DFT results

We ran r2SCAN on C adatom on Si-terminated CoSi₂(100) (fluorite structure), one per surface cell (surface unit cell of area 113 Å²) (remark: not checked against measurements; the bare face reconstructs in this cell; includes a change of the whole surface's reconstruction) and found that its share of surface-reflected electrons that conserve k∥ is 0.56 and its electron interband reflection coefficient is 0.29.
We ran HSE06 on r²SCAN geometries on an O atom (neighbours Ga at 2.00 Å (which has 4 O), Ga at 2.12 Å (5 O), In at 2.21 Å (5 O), In at 2.32 Å (6 O); 2.07 Å from the defect) at an O vacancy (charge +1; the missing O was bonded to 3 In and 1 Ga; nearest metals Ga at 2.1 Å, In at 2.1 Å, In at 2.3 Å, In at 2.5 Å and Ga at 3.3 Å) in non-crystalline In-Ga oxide of metal composition In:Ga = 1:1 (remark: a learned potential made the glass; this form is never the stable one in HSE06) and found that its l = 0 component of the spin population in the atom's PAW augmentation sphere is 0.008 electrons and its p-orbital spin population in the atom's PAW sphere is 0.038 electrons.
We ran r²SCAN ΔSCF on a Mo atom (bonded to 2 O at 2.15 to 2.35 Å and 6 Mo at 2.65 to 3.08 Å; in the electrode's outer plane) in a stack of monoclinic HfO2(010) between Mo(110) electrodes (remark: atoms' shifts narrowly missed their lab check; one small model of the interface) and found that its Mo 3d5/2 core-electron binding energy (CEBE) from the Fermi level, with one-line calibration to experiment is 228.07 eV and its Mo 3d core-level shift (CLS) with respect to the mean line inside the electrode is -0.07 eV.
We ran transition-state theory on r²SCAN+rVV10 on the reaction MoF6 → MoF5* + F* at a full inhibitor layer of bis(dimethylamino)dimethylsilane (bound by SiMe2(NMe2)2 + H* → SiC4H12N* + C2H7N; 1.8 per nm²) on a-Al₂O₃ (7.2 OH/nm²) (1.11 nm² supercell, gas pressure 10 Pa) (remark: not checked against measurements; from a constrained structure, not a true saddle; in the adsorbed product the ligand only bridges to the surface; one patch of a glass that a learned potential made; other bonds change too; the slab has a lower form; the top may be a constrained point on the way into the layer; with estimated vibrations) and found that its log10 of the net rate per site in s⁻¹ at 250 °C, for this reaction in the absence of competing ones is 2.5, its log10 of the net rate per site in s⁻¹ at 400 °C, for this reaction in the absence of competing ones is 2.1 and its log10 of the net rate per site in s⁻¹ at 550 °C, for this reaction in the absence of competing ones is 1.6.
We ran harmonic transition-state theory on rev-vdW-DF2 on SiCl₃I* ⟶ SiCl₂I* + Cl* at the Ni-terminated (100) facet of δ-phase Ni₂Si (lattice constants b < a < c) (remark: this method missed its lab check on barriers; the saddle is mainly another motion than the bond's breaking) and found that its lg(k_fwd/s⁻¹) at 200 °C is 9.3, its lg(k_fwd/s⁻¹) at 300 °C is 9.9, its lg(k_fwd/s⁻¹) at 400 °C is 10.3 and its log10 of the reaction probability per gas-surface collision at 300 °C is 0.0.
We ran r²SCAN on r²SCAN+rVV10 geometries on a surface Co atom (bonded to 9 Co, and to 2 C and Mo of the adsorbate; 0.1 Å above the adsorbate-free surface's top heavy atom) beside reacted Mo(CO)6 (split into C5MoO5 (on Co) and CO (on Co)) on bare Co(0001) (coverage 1.19 per nm²) (remark: other products may be lower) and found that its atoms-in-molecules (AIM) charge on Co in the ground state is 0.11 e, its Bader charge on core-ionised Co, counting the hole's positive charge is 0.01 e, its Co atomic spin moment (ground state) is 1.48 μ_B and its local spin moment ms(Co) with the core hole present is 0.25 μ_B.
We ran DD-RSH-CAM on an interstitial Zn atom in disilicon dinitride oxide (Si₂ON₂) [#36] (remark: a lower state may be missing; a charge may not be stable; the carriers may be the host's own; the host's gap may be too wide; this method missed its lab check) and found that its (-2/-4) CTL above the VBM is 7.87 eV and its (-2/-4) CTL below the CBM is 0.24 eV.
When interstitial hydrogen in amorphous indium gallium zinc oxide (In:Ga:Zn = 5:1:3) (site average, O bonded to 3×In + 1×Zn) is calculated with r2SCAN (remark: a learned potential made the glass; not checked against measurements), the energy offset from the mean O site, q = +1 is 0.06 eV.